First-principles data

crystal, symmetry, system, method, remark, result
180° (010) wall between ferroelectric domains of Pca21 orthorhombic Hf0.5Zr0.5O2, -, "with the tetragonal pattern reversed and the polar layers shifted by half a cell, cations ordered in planes that alternate along c, at -2% biaxial strain across the polar axis", r²SCAN, not checked against measurements, change in polarization across the wall (with oxygen staying in its cation tetrahedron) 117.6 μC/cm²
interstitial H2 molecule in a-InZnO with In:Zn = 1:3, -, average over sites adjacent to voids, DD-PBE0 + transition-state theory with r²SCAN prefactors, a learned potential made the glass; not checked against measurements, "log10 of the lowest-barrier hop's rate per second (charge 0, H2 moves to another place, at 100 °C) 0.6; log10 of the lowest-barrier hop's rate per second (charge 0, H2 moves to another place, at 250 °C) 4.1; log10 of the lowest-barrier hop's rate per second (charge 0, H2 moves to another place, at 400 °C) 6.0"
palladium(II) fluoride (PdF2), Pbca, -, RPBE//rev-vdW-DF2, not checked against measurements; counts from a falsely ferromagnetic state of an element; open d shells are described poorly without a U, harmonic enthalpy of formation at 298 K (from solid Pd and F2 gas at 1 bar) -1.000 eV/atom
amorphous Al2O3 with 7.2 OH per 100 Å² of surface, -, "MoO2Cl2 adsorbed on a full inhibitor layer of (dimethylamino)trimethylsilane (bound by SiMe3(NMe2) + H* → SiC3H9* + C2H7N; 2.7 per nm²), at a gas pressure of 10 Pa, in a 1.11 nm² simulation cell", transition-state theory on ωB97M-V//r²SCAN+rVV10, not checked against measurements; one patch of a glass that a learned potential made; the slab has a lower form; with estimated vibrations, "log10 of the equilibrium fractional coverage by the intact molecule, ignoring reactions (400 °C) -8.2"
polar orthorhombic (Pca21) ZrO2 with uncompensated vacancies on 3.12% of the O sites, -, "stress-free, Zr32O62 cell, uniform polarization reversal through the tetragonal structure", HSE06 on r²SCAN+rVV10 geometries, -, calculated band gap (at the transition state) 1.96 eV
polar orthorhombic (Pca21) Hf0.5Zr0.5O2 with Sr on 3.12% of the cation sites and compensating vacancies on 1.56% of the O sites, -, "stress-free, one quasi-random Zr16Hf15SrO63 cell, single domain, axis 1 the long one and 3 along the polarization as counted from fluorite", HSE, not checked against measurements, "piezoelectric constant d33 -1.5 pm/V; piezoelectric constant d31 -3.7 pm/V; piezoelectric constant d32 -2.5 pm/V; piezoelectric constant d15 -4.0 pm/V; piezoelectric constant d24 5.7 pm/V; piezoelectric constant d33,f of a clamped film (along c) -3.28 pm/V"
surface reaction CH2C(CH2)OH_ads → CH2C(CH2)O_ads + H_ads on single-crystal Cu(111), -, -, r²SCAN+rVV10//rev-vdW-DF2, not checked against measurements, reaction energy (each species adsorbed separately) -0.21 eV
InGaZnO4, "P2/m, no. 10", "gallium-site technetium, with its cations ordered, net spin 3 μB at charge +1 and 4 μB at charge 0", HISS, -, mass-weighted displacement ΔQ between the charge states (+1/0) 3.07 amu^½ Å; largest displacement of an atom between the charge states (+1/0) 0.31 Å
aqueous species AsO2(HO2)2(OH)²⁻, -, "trigonal bipyramidal, singlet, ligand bound by 2 O, protonated at O ×2; ligand, in any protonation state: peroxide", B3LYP-D4/C-PCM with 12 explicit outer waters, a structure keeps a stray imaginary mode, mean bond length from As to the ligand's O 1.965 Å; mean bond length from As to oxo 1.694 Å; mean bond length from As to hydroxide 1.770 Å; number of hydrogen bonds donated to the outer waters 2; number of hydrogen bonds accepted from the outer waters 9
diamond cubic silicon, -, "Zn_Si defect, spin-polarized, total moment 1 μB at charge state -1 and 0 μB at charge state -2", HSE, this level is far from its measurements; such values missed their lab check, "relaxation energy (charge -1, from the geometry of charge -2) 0.12 eV; Huang Rhys factor (charge -1, from the geometry of charge -2) 5.3; effective phonon energy (charge -1, along the -1/-2 configuration coordinate) 23 meV; relaxation energy (charge -2, from the geometry of charge -1) 0.16 eV; Huang Rhys factor (charge -2, from the geometry of charge -1) 6.0; effective phonon energy (charge -2, along the -1/-2 configuration coordinate) 27 meV"
hydrogen adatom on NH-precovered iridium (211) (9.1 × 10¹⁴ NH per cm²), -, periodic surface cell of 1.09 square nanometres, optB88-vdW//rev-vdW-DF2, "the same calculation in rev-vdW-DF2 missed its lab check on clean surfaces; the layer rearranges into a higher form than its reference, and a lower one may exist", formation energy (against H2(g)) -0.25 eV; change in adsorption energy from the clean surface (positive if weaker) 0.46 eV
alpha-quartz silicon dioxide, -, "Cu_Si defect, charge 0, spin 3/2, about C2 symmetry, nucleus: O with 1 Si at 1.63 Å and 1 Cu at 1.78 Å, 1.78 Å from the atom with the most spin, mean of 2 alike", HSE, -, net p spin on the atom (in its PAW sphere) 0.351 electrons
gaseous YCl2(SH), -, name: dichloro(sulfanyl)yttrium, PBE0-D3(BJ)//ωB97X-D3(BJ), not checked against measurements, vertical ionization energy 9.97 eV; adiabatic ionization energy 9.23 eV; vertical electron affinity 1.33 eV; adiabatic electron affinity 1.44 eV; anion vertical detachment energy 1.59 eV
acetylacetone (enol) adsorbed on bare anatase TiO2(101), -, "molecular adsorption, coverage 0.86 nm⁻²", rev-vdW-DF2//r²SCAN+rVV10, -, adsorption energy (negative if bound) -1.06 eV
a parallel bilayer of InSe in AbbA AbbA stacking, -, "at +1% biaxial strain, sites lettered from the bottom, anions in capitals", optB86b-vdW, not checked against measurements; sensitive to the choice of valence shells, energy relative to AbbA BccB stacking 97.94 meV per unit cell; interlayer spacing between the facing atomic planes 3.761 Å
Co_i in amorphous CaMgSi2O6, -, "charge q = +2, EF − E_VBM = Eg/2, mean of the per-cell minimum-energy sites", PBEsol on r²SCAN geometries, not checked against measurements; a learned potential made the glass, solution energy (against bulk Co) 2.09 eV; solution energy (against a free Co atom) -3.73 eV
"Bi-substituted Si3Ge (P-4m2, 12.5% of the Ge sublattice, dopant concentration 1.5×10²¹ cm⁻³)", -, "non-SOC calculation, ordered alloy host at its undoped r2SCAN lattice constants, periodic neutral impurity array", HSE06 on r²SCAN geometries, not checked against measurements, shift on doping of the lowest level into which the conduction band edge splits -0.449 eV; spectral weight of the lowest level into which the conduction band edge splits 83 %; shift on doping of the second-lowest level into which the conduction band edge splits 0.242 eV; spectral weight of the second-lowest level into which the conduction band edge splits 14 %
N/monolayer WS2 (freestanding), -, "coverage 0.72 per nm², reacted: NS (with S from the surface, on W)", HSE06-D3//r²SCAN+rVV10, not checked against measurements; other products may be lower, reactive adsorption energy from the gas (negative if exothermic) -2.52 eV
perovskite SrHfO3 with 1 Ga for Hf and 1 interstitial H in 8 formula units, -, "lowest arrangement found, stress-free, space group P1, pseudocubic axes a ≤ b ≤ c, single domain at 0 K and fixed strain", r²SCAN+rVV10 with PBEsol's Born charges and ε∞, this method missed its lab check, lowest principal static permittivity 23.0; middle principal static permittivity 25.4; highest principal static permittivity 31.5
bare Mo(110), -, "inhibitor layer of butanethiol (bound by BuSH → C4H9S* + ½ H2), 1.54 nm² cell", optB88-vdW//r²SCAN+rVV10, r2SCAN+rVV10 missed its lab check on layers' densities and losses, reaction energy per added molecule (from 0 to 0.7 per nm²) -2.80 eV; reaction energy per added molecule (from 0.7 to 1.3 per nm²) -2.79 eV; reaction energy per added molecule (from 1.3 to 2 per nm²) -2.81 eV; reaction energy per added molecule (from 2 to 2.6 per nm²) -2.89 eV; reaction energy per added molecule (from 2.6 to 3.3 per nm²) -2.57 eV; reaction energy per added molecule (from 3.3 to 3.9 per nm²) -2.62 eV
α-PbO2-type polymorph of TiO2 with 1 Sb-for-Ti and 1 N-for-O substitutions in 8 f.u., -, "most stable arrangement identified, cell fully relaxed at 0 GPa", r²SCAN+rVV10, this method missed its lab check; these methods wrongly put other TiO2 phases below rutile; the α-PbO2-type cell's phonons weren't tested, energy relative to the rutile phase -15.2 meV per formula unit
amorphous InGaZnO_x (In/Ga/Zn molar ratio 5/1/6), -, "O atom (bonded to 1 In and 3 Zn; 3.69 Å from the defect) at an O vacancy holding one H (charge -1; as H on metal; the missing O was bonded to 2 In and 2 Zn; nearest metals In at 1.6 Å, In at 1.9 Å, In at 2.5 Å, Zn at 2.5 Å and Zn at 2.8 Å)", LAK on r²SCAN geometries, "such values missed their lab check; a learned potential made the glass; it may ionize in a larger cell; metals trap two of the electrons, and in HSE06 such forms are almost never as stable as charge +1; includes a lasting rearrangement of the glass; the sign means little, as η is near 1", quadrupole coupling C_Q of ¹⁷O -1.79 MHz
polar orthorhombic (Pca21) HfO2 with Nb on 12.5% of the cation sites and N on 6.25% of the anion sites, -, "stress-free, one quasi-random Hf28Nb4O60N4 cell, uniform polarization reversal with oxygen crossing the cation planes, through Pbcm", GGA-PBEsol, the same calculation in r2SCAN+rVV10 missed its lab check; real films switch at far lower fields, intrinsic coercive field from the path's steepest slope (forward) 17.7 MV/cm; intrinsic coercive field from the path's steepest slope (backward) 17.1 MV/cm
single Rh atom adsorbed on Ru(0001) with a monolayer of H in the fcc hollow sites, -, -, r²SCAN+rVV10, this method missed its lab check on metal adatoms, adsorption energy from the free atom (negative if bound) -4.001 eV